First-principles data

r2SCAN run on AlCo2CuPt4(010) in Cm, 5.4 Å thick layer finished: density of states within about 0.2 eV of the Fermi level = 0.621 states/eV per atom, spin polarisation near the Fermi level = -18.99 %, largest spin moment on one atom = 2.126 μB
HSE06 run on Ba2Al in C2/m, (110) surface, 8.8 Å film finished: density of states within about 0.2 eV of the Fermi level = 0.904 states/eV per atom
r2SCAN+SOC run on ThPtAl in P-62m, (10-10) surface, 18.7 Å film finished: density of states within about 0.2 eV of the Fermi level = 0.522 states/eV per atom
LDA run on Ru2V5 in C2/m finished: density of states within about 0.2 eV of the Fermi level = 0.674 states/eV per atom
LDA run on Pd2W(100) in Immm, 5.5 Å thick layer finished: density of states within about 0.2 eV of the Fermi level = 0.547 states/eV per atom
HSE06 run on Cu2MoTi5(100) in I4/mmm, 4.4 Å thick layer finished: density of states within about 0.2 eV of the Fermi level = 0.943 states/eV per atom
r2SCAN run on IrPd2Te6(10-10) in P-31m, 6.2 Å thick layer finished: density of states within about 0.2 eV of the Fermi level = 0.741 states/eV per atom
LDA run on CoCuIn3 in P3m1 finished: density of states within about 0.2 eV of the Fermi level = 0.388 states/eV per atom
r2SCAN run on Fe2Pd8Ag, (100) film, about 13 Å thick (on the ordered crystal's own axes), with Ni for the outermost Fe finished: density of states within about 0.2 eV of the Fermi level = 0.678 states/eV per atom, spin polarisation near the Fermi level = -37.18 %, largest spin moment on one atom = 3.553 μB
HSE06 run on BBrCl4La4(100) in C2/m, 8.6 Å thick layer finished: density of states within about 0.2 eV of the Fermi level = 0.346 states/eV per atom
HSE06 run on Ge4Ti3Zr2(010) in P21/c, 6.9 Å thick layer finished: density of states within about 0.2 eV of the Fermi level = 0.562 states/eV per atom
r2SCAN run on CSnY2(10-10) in P63/mmc, 12.4 Å thick layer (remark: doubtful) finished: density of states within about 0.2 eV of the Fermi level = 0.348 states/eV per atom
r2SCAN run on Ni5Si, (010) film, about 11 Å thick, with Pt for the outermost Ni finished: density of states within about 0.2 eV of the Fermi level = 0.814 states/eV per atom, spin polarisation near the Fermi level = -41.80 %, largest spin moment on one atom = 0.565 μB
PBEsol run on AgCuHfIn(110) in F-43m, 13.8 Å thick layer (remark: doubtful: the cells may differ in a second way, such as a distortion that only some of them made, so their differences needn't come from the stated change) finished: density of states within about 0.2 eV of the Fermi level = 0.437 states/eV per atom
rev-vdW-DF2 run on C4Si2TiW(11-20) in P3m1, 7.9 Å thick layer finished: density of states within about 0.2 eV of the Fermi level = 0.288 states/eV per atom
HSE06 run on Au4MnY, slab model of the (110) surface, thickness: approx. 8 Å finished: density of states within about 0.2 eV of the Fermi level = 0.414 states/eV per atom, spin polarisation near the Fermi level = -27.96 %, largest spin moment on one atom = 4.558 μB